| crystal | symmetry | system | functional | remark | result |
|---|---|---|---|---|---|
| the gas-phase dissociative electron attachment e⁻ + ZrF3Cl → ZrF3 + Cl⁻ | - | - | CCSD(T)//ωB97X-D3(BJ) | not checked against measurements | thermochemical threshold energy at 0 K 1.56 eV |
| gaseous SiH2(NHMe2) | - | name: (dimethylamine)dihydridosilicon | binary-encounter-Bethe (BEB) theory on Hartree-Fock orbitals with an ωB97M-V threshold | not checked against measurements | total electron-impact ionization cross section at 8 eV 0.283 Å²; total electron-impact ionization cross section at 10 eV 1.21 Å²; total electron-impact ionization cross section at 12 eV 2.09 Å²; total electron-impact ionization cross section at 15 eV 3.50 Å²; total electron-impact ionization cross section at 20 eV 6.07 Å²; total electron-impact ionization cross section at 30 eV 9.79 Å² |
| anatase TiO2:Zr (1 Zr_Ti per 8 f.u.) | - | (101) film at -2% biaxial strain, space group Cm, the ideal anatase cell's axes | r²SCAN+rVV10 | not checked against measurements; the cell is polar, so this may be a frozen ferroelectric's response; includes local shifts around the defects | ionic polarization from formal charges 1.8 μC/cm² |
| gas-phase DI channel e⁻ + AlBr3 → 2e⁻ + AlBr2⁺ + Br | - | - | CCSD(T)//ωB97X-D3(BJ) | not checked against measurements | thermochemical threshold energy at 0 K 11.74 eV |
| amorphous Si3N4 | - | reaction Si-N + NH3 → Si-NH2 + H-N of one molecule with one Si-N bond, at one 1.65 Å bond picked for a low transition state and for a low product, with the attacked Si bonded to 4 N, and the leaving N to 3 Si at angles of 118° and 132° to the bond | r²SCAN+rVV10 | not checked against measurements; a learned potential made the glass | energy of the molecule beside the bond before it reacts (relative to the free gas and the empty glass) -0.74 eV |
| pristine W(110) | - | reaction C6H18NSi2* + H2O → SiMe3(NHSiMe3) + OH* at a full inhibitor layer of hexamethyldisilazane (bound by SiMe3(NHSiMe3) → Si2C6H18N* + ½ H2; 2.0 per nm²), simulation cell cross-section 1.48 nm² | r²SCAN+rVV10 | some of the layer's molecules broke further as it was packed | zero-point correction to the transition-state energy (relative to the separated reactants) -0.04 eV |
| adlayer of EtCp on Ni-terminated δ-Ni2Si(100) (axes b < a < c) | - | cell cross-section 1.05 nm^2 | optB88-vdW//rev-vdW-DF2 | not checked against measurements | mean formation energy per adsorbate (1.0 per nm², against CH4(g) and H2(g)) 5.40 eV; mean formation energy per adsorbate (1.9 per nm², against CH4(g) and H2(g)) 5.51 eV; mean formation energy per adsorbate (2.9 per nm², against CH4(g) and H2(g)) 5.88 eV; mean formation energy per adsorbate (3.8 per nm², against CH4(g) and H2(g)) 6.26 eV; mean formation energy per adsorbate (4.8 per nm², against CH4(g) and H2(g)) 6.65 eV |
| monoclinic P21/c ZrO2 with 6.25% cation-site Tb doping and 1.56% of O sites vacant for charge compensation | - | zero pressure, one Zr30Tb2O63 SQS | HSE06 hybrid DFT | not checked against measurements; 4f levels left out | computed band gap (counting any defect levels) 5.3 eV |
| aqueous [Sn(C3H4N2)(OH)(H2O)2]⁺ ion | - | seesaw, singlet, ligand bound by 1 ring N, protonated at ring N; ligand, in any protonation state: pyrazole | ωB97M-V/SMD//B3LYP-D4 with 12 explicit outer waters | - | total intrinsic atomic orbital charge on the outer waters 0.15 e |
| bare Si(100)-p(2x2) slab with buckled dimers compared with an amorphous Al2O3 slab terminated by 7.2 OH per nm² | - | initial uptake of B2H6 with no inhibitor, p_precursor = 10 Pa | transition-state theory on HSE06-D3(BJ)//r²SCAN+rVV10 (no better than guessing on published processes) | r2SCAN+rVV10 missed its lab check on sticking probabilities; first steps on ideal surfaces, not a film's selectivity; one patch of a glass that a learned potential made; the limits are for a further step that takes 1 s or no time; the slab has a lower form; this approach missed its lab check on selectivity; uptake on Al2O3 may be too high; uptake on bare Si may be too low | lower limit of log10 of the uptake rate on bare Si over that on Al2O3 (400 °C) 1.0; lower limit of log10 of the uptake rate on bare Si over that on Al2O3 (500 °C) -0.8; lower limit of log10 of the uptake rate on bare Si over that on Al2O3 (600 °C) -2.1; upper limit of log10 of the uptake rate on bare Si over that on Al2O3 (400 °C) 5.0; upper limit of log10 of the uptake rate on bare Si over that on Al2O3 (500 °C) 4.4; upper limit of log10 of the uptake rate on bare Si over that on Al2O3 (600 °C) 3.8 |
| HfO2 on SiO2/Si(110) | - | O atom (bonded to 2 Si at 1.62 to 1.65 Å with an angle of 139°; 3.3 Å from the defect's centre; 0.6 Å into the amorphous SiO2 from the Si/SiO2 interface at the channel's lower face) at a Si dangling bond (backed by three Si, a centre of the Pb family) (charge 0; spin moment 1 μB; 0.9 Å into the Si from the Si/SiO2 interface at the channel's lower face) in a stack | HSE06 hybrid DFT | one small model of the interface | intrinsic-atomic-orbital (IAO) charge of O (ground state) -0.89 e |
| B4 zinc oxide | - | Sn_Zn–Vac_Zn complex, charge 0, atom: Sn with 5 O at 1.93 to 2.26 Å, part of the defect | r²SCAN ΔSCF | such values missed their lab check, which had only other elements | core-level Sn 3d binding-energy shift (relative to Sn on Zn's site at charge +2) -1.20 eV; initial-state part of the Sn 3d shift (relative to Sn on Zn's site at charge +2) -1.23 eV; final-state (screening) part of the Sn 3d shift (relative to Sn on Zn's site at charge +2) 0.03 eV |
| interstitial O in a stack of monoclinic HfO2(010) between W(110) electrodes with 5.6 more O per nm² | - | at interface 2, 1.3 Å away from the last atomic plane of the electrode, 9.4×10¹³ cm⁻² | HSE06 hybrid DFT | one site in one model; not checked against measurements | formation energy at the electrode's Fermi level (against O2 molecules) -3.66 eV |
| reaction Ru(PhEt)(chd)* → Ru(cyclo[C(CHCH3)CHCHCHCHCH])(chd)* + H* on Ru(0001) precovered with 5.0 H per nm² | - | 1.59 nm² cell, PhEt: ethylbenzene, chd: 1,3-cyclohexadiene | harmonic transition-state theory on optB88-vdW//rev-vdW-DF2 | the same calculation in rev-vdW-DF2 missed its lab check on clean surfaces' barriers; the search may have missed a lower arrangement of the layer; may be too fast, as any rise to the separated fragments isn't counted | log10 of the forward rate constant in s⁻¹ (200 °C) 10.0; log10 of the forward rate constant in s⁻¹ (300 °C) 10.6; log10 of the forward rate constant in s⁻¹ (400 °C) 11.0 |
| dissociative ionization of gaseous Y(SH)3 to Y(SH)2⁺ + SH + 2e⁻ by electron impact | - | - | CCSD(T)//ωB97X-D3(BJ) | not checked against measurements | thermochemical threshold energy at 0 K 10.37 eV |
| amorphous In-Ga-O with In:Ga = 1:2 | - | O atom (bonded to 1 In and 2 Ga; 2.43 Å from the defect) at interstitial H (charge -1; as a hydroxyl; nearest metals Ga at 2.3 Å, Ga at 2.5 Å, In at 2.7 Å, Ga at 2.9 Å and In at 3.1 Å) | r2SCAN meta-GGA | such values missed their lab check; a learned potential made the glass; metals trap two of the electrons, and in HSE06 such forms are almost never as stable as charge +1 | quadrupole coupling C_Q of ¹⁷O 4.74 MHz; field-gradient asymmetry η 0.41 |
| cubic BAs | F-43m | C on As's site, in the growth that favours it most, with chemical potentials relative to the elements of 0 eV for C and 0 eV for As | r²SCAN with HSE06 band edges | not checked against measurements | formation energy with Fermi level at valence band top (charge -1) 2.48 eV; formation energy with Fermi level in mid gap 1.57 eV |
| surface reaction MoO2(NH3)Br(ads) → MoO2Br(ads) + NH3(ads) on Mo/N-terminated β-Mo2N(001) | - | - | harmonic transition-state theory on r²SCAN+rVV10//rev-vdW-DF2 | the same calculation in rev-vdW-DF2 missed its lab check on barriers; the program warned about an electronic state | log10 of the backward rate constant in s⁻¹ (300 °C, per site at unit coverages) 5.8 |
| ZrO2 (zirconium dioxide) | Pca21 | La_Zr defect, under the most favourable growth conditions for the dopant, Δμ_La = -8.05 eV and Δμ_Zr = -8.99 eV relative to the elemental phases | r²SCAN with HSE06 band edges | not checked against measurements | formation energy with Fermi level at valence band top (charge +1) 1.81 eV; formation energy with Fermi level at valence band top (charge -1) 3.55 eV; formation energy with Fermi level in mid gap 0.80 eV |
| bare α-Al2O3(0001) | - | reaction Al(dmae)2* + Hdmae(g) → Al(dmae)3* + H* (on O) (dmae = 2-dimethylaminoethoxide) at a top Al atom (originally bonded to 3 O), 1.37 nm² cell | HSE06-D3(BJ)//r²SCAN+rVV10 | not checked against measurements; a state may be metastable; crowded by its periodic images | reaction energy of the ligand's uptake -1.73 eV |
| Ta2C | P-3m1 | interstitial Mo | RPBE on r²SCAN geometries | not checked against measurements | solution energy (against bulk Mo) 7.18 eV |
| hydrogenated amorphous silicon carbonitride (SiCN:H) with 21% H (modelled as Si46N32C26H28) | - | reaction Si-C + NH3 → Si-NH2 + H-C of one molecule with one Si-C bond, at one 1.96 Å bond picked for a low transition state, with the attacked Si bonded to 1 H and 3 C, and the leaving C to 4 Si at angles of 87°, 99° and 117° to the bond, in the product | r²SCAN+rVV10 | the glass is a bond-switching model | distance from the attacked Si to the leaving C 3.39 Å; distance from the attacked Si to the molecule's N 1.74 Å; distance from the molecule's N to the transferred H 2.44 Å; distance from the leaving C to the transferred H 1.10 Å |
| reaction Al(CH3CH(CH2)CH3)3* → Al(CH3CH(CH2)CH3)2* + CH3CH(CH2)CH3* on Al-terminated θ-CuAl2(001) precovered with 1.6 CH3CH(CH2)CH3 per nm² | - | cell cross-section 1.83 nm^2 | optB88-vdW//rev-vdW-DF2 | the same calculation in rev-vdW-DF2 missed its lab check on clean surfaces' barriers; counts from the reactant's rearranged layer; the top may be too high, as its layer is in a higher form than the reactant's; no saddle, as the path falls straight to the products | energy of the proposed path's top relative to the gas-phase reactant -1.62 eV |
| gas-phase dissociative electron attachment e⁻ + Mo(tBu)F5 → MoF5 + tBu⁻ | - | - | PBE0-D3(BJ)//ωB97X-D3(BJ) | not checked against measurements | thermochemical threshold energy at 0 K 1.09 eV |